Simulation summary

According to LAK on r2SCAN geometries, an O atom (bonded to 2 In and 2 Zn; 3.92 Å from the defect) at an O vacancy with one H 3.1 Å away (charge -1; as H on metal; the missing O was bonded to 2 Ga and 1 Zn; the metals nearest to the vacant site are In at 1.8 Å, Zn at 2.1 Å, Ga at 2.7 Å, In at 3.0 Å and Ga at 3.1 Å) in a-In–Ga–Zn–O with cation ratio In:Ga:Zn = 1:1:2 (remark: such values missed their lab check; a learned potential made the glass; it may ionize in a larger cell; metals trap two of the electrons, and in HSE06 such forms are almost never as stable as charge +1) has a quadrupole coupling C_Q of ¹⁷O of 1.03 MHz.
According to LAK on r2SCAN geometries, an O atom (bonded to 1 In and 3 Zn; 2.84 Å from the defect) at interstitial H (charge -1; as a hydroxyl; nearest metals In at 2.4 Å, In at 2.7 Å, In at 2.7 Å, In at 2.8 Å and Zn at 2.8 Å) in amorphous indium-zinc oxide (2:1 In:Zn) (remark: such values missed their lab check; a learned potential made the glass; the structure isn't a minimum in HSE06; it may ionize in a larger cell; metals trap two of the electrons, and in HSE06 such forms are almost never as stable as charge +1) has a quadrupole coupling C_Q of ¹⁷O of -1.80 MHz.
At the r2SCAN meta-GGA level, an O atom (bonded to 3 Ga; 2.53 Å from the defect) at interstitial H (charge -1; as a hydroxyl; nearest metals Ga at 2.4 Å, Ga at 2.4 Å, Ga at 2.7 Å, Zn at 2.8 Å and Ga at 3.1 Å) in amorphous gallium-zinc oxide (2:1 Ga:Zn) (remark: such values missed their lab check; a learned potential made the glass; metals trap two of the electrons; includes a lasting rearrangement of the glass) shows a quadrupole coupling C_Q of ¹⁷O of 5.75 MHz and a field-gradient asymmetry η of 0.50.
According to LAK on r2SCAN geometries, an O atom (bonded to 1 In, 1 Ga and 2 Zn; 3.02 Å from the defect) at an O vacancy with two H 3.6 and 3.9 Å away (charge +2; as one H on metal and a hydroxyl; the missing O was bonded to 1 In and 3 Zn; the metals nearest to the vacant site are Zn at 1.7 Å, Zn at 2.2 Å, Zn at 2.2 Å, In at 2.5 Å and Zn at 3.0 Å) in a-In–Ga–Zn–O with cation ratio In:Ga:Zn = 2:1:3 (remark: such values missed their lab check; a learned potential made the glass) has a quadrupole coupling C_Q of ¹⁷O of 3.83 MHz.
At the r2SCAN meta-GGA level, an O atom (bonded to 3 Ga; 2.62 Å from the defect) at an O vacancy holding two H (charge 0; as two H on metals; the missing O was bonded to 3 Ga; nearest metals Ga at 1.7 Å, Ga at 2.1 Å, Ga at 2.9 Å, Ga at 3.2 Å and Ga at 3.5 Å) in Ga2O3 in the amorphous phase (remark: such values missed their lab check; a learned potential made the glass) shows a quadrupole coupling C_Q of ¹⁷O of 5.39 MHz and a field-gradient asymmetry η of 0.33.
At the LAK on r2SCAN geometries level, an O atom (of a hydroxyl; neighbours Ga at 1.97 Å (which has 5 O), In at 2.13 Å (4 O), In at 2.60 Å (6 O); H at 0.988 Å; 0.99 Å from the defect) at interstitial H (charge +1; as a hydroxyl; nearest metals Ga at 2.5 Å, In at 2.6 Å, In at 2.9 Å, In at 3.0 Å and In at 3.1 Å) in amorphous indium-gallium oxide (3:1 In:Ga) (remark: such values missed their lab check; a learned potential made the glass; the sign means little, as η is near 1) shows a quadrupole coupling C_Q of ¹⁷O of -5.50 MHz and a field-gradient asymmetry η of 0.80.
At the LAK on r2SCAN geometries level, an O atom (bonded to 3 Ga; 2.89 Å from the defect) at interstitial H (charge +1; as a hydroxyl; nearest metals Ga at 2.3 Å, Ga at 2.4 Å, Ga at 2.7 Å, Ga at 2.9 Å and Ga at 3.0 Å) in amorphous gallium-zinc oxide (5:1 Ga:Zn) (remark: such values missed their lab check; a learned potential made the glass) shows a quadrupole coupling C_Q of ¹⁷O of 4.65 MHz.
At the LAK on r2SCAN geometries level, an O atom (bonded to 1 In and 2 Ga; 3.13 Å from the defect) at an O vacancy (charge +2; the missing O was bonded to 3 In and 1 Ga; nearest metals Ga at 2.3 Å, In at 2.3 Å, In at 2.4 Å, In at 2.7 Å and Ga at 2.9 Å) in amorphous indium-gallium oxide (1:2 In:Ga) (remark: such values missed their lab check; a learned potential made the glass) shows a quadrupole coupling C_Q of ¹⁷O of -2.95 MHz.
At the LAK on r2SCAN geometries level, an O atom (bonded to 3 In and 1 Ga; 3.52 Å from the defect) at interstitial H (charge +1; as a hydroxyl; nearest metals Ga at 2.4 Å, Ga at 2.6 Å, Ga at 2.8 Å, In at 3.1 Å and Zn at 3.1 Å) in amorphous In-Ga-Zn oxide (In:Ga:Zn = 2:1:1) (remark: such values missed their lab check; a learned potential made the glass) shows a quadrupole coupling C_Q of ¹⁷O of -2.59 MHz.
According to LAK on r2SCAN geometries, an O atom (bonded to 1 In, 1 Ga and 2 Zn; 2.87 Å from the defect) at an O vacancy holding one H (charge +1; as H on metal; the missing O was bonded to 2 Ga and 2 Zn; nearest metals Zn at 1.7 Å, Ga at 1.9 Å, Ga at 2.3 Å, Zn at 2.4 Å and Ga at 3.4 Å) in a-In–Ga–Zn–O with cation ratio In:Ga:Zn = 1:3:2 (remark: such values missed their lab check; a learned potential made the glass) has a quadrupole coupling C_Q of ¹⁷O of -2.47 MHz.
At the r2SCAN meta-GGA level, an O atom (bonded to 1 In and 2 Ga; 2.67 Å from the defect) at two interstitial H from a split H2 (charge 0; as one H on metal and a hydroxyl; the metals nearest to either H are In at 1.7 Å, Ga at 2.5 Å, In at 2.7 Å, In at 2.8 Å and In at 3.0 Å) in amorphous In-Ga oxide (In:Ga = 2:1) (remark: such values missed their lab check; a learned potential made the glass) shows a quadrupole coupling C_Q of ¹⁷O of 5.49 MHz and a field-gradient asymmetry η of 0.61.
According to HSE06 on r2SCAN geometries, an O atom (bonded to 1 In, 2 Ga and 1 Zn; 2.82 Å from the defect) at interstitial H (charge -1; as H on metal; nearest metals Ga at 1.6 Å, Ga at 2.1 Å, In at 3.1 Å, Ga at 3.3 Å and Ga at 3.4 Å) in a-In–Ga–Zn–O with cation ratio In:Ga:Zn = 1:4:1 (remark: such values missed their lab check; a learned potential made the glass; usually not the lowest form at this charge; includes a lasting rearrangement of the glass; the sign means little, as η is near 1) has a quadrupole coupling C_Q of ¹⁷O of -1.19 MHz.